Computed values

| compound | case | method | remark | number of itinerant carriers in the host bands per dopant |
|---|---|---|---|---|
| P-4m2 phase of Si3Ge with nitrogen substituted for 1.04% of its silicon atoms (3.8×10²⁰ dopants per cm³) | ordered alloy, periodic array of neutral dopants, site next to 4 Si, undoped r2SCAN lattice, site symmetry m, no SOC | r²SCAN | not checked against measurements; another form is close in energy, and other methods may prefer it; one dopant per cell can't show mixed charge states | 0.00 |
| SiC (polytype 3C, space group F-43m, dopant Mn, C-site dopant occupancy 3.12%, concentration 1.5×10²¹ cm⁻³) | neutral-dopant supercell, cell held at the pristine r2SCAN lattice, mirror-only site symmetry, spin-orbit coupling omitted | r²SCAN | not checked against measurements; another form is close in energy, and other methods may prefer it; one dopant per cell can't show mixed charge states | 0.00 |
| heavily doped GaAs (F-43m) with 1.56% substitution of Ga by B ([B] = 3.4×10²⁰ cm⁻³) | periodically doped with neutral impurities, r2SCAN cell parameters from before doping, excluding SOC | r²SCAN | not checked against measurements | 0.00 |
| cubic SrTiO3 (Pm-3m) with a 12.5% Hf fraction on the Ti sublattice (2.1×10²¹ cm⁻³) | periodically doped with neutral impurities, r2SCAN cell parameters from before doping, excluding SOC | TASK on r2SCAN geometries | not checked against measurements; forms that distort the whole host were lower | 0.00 |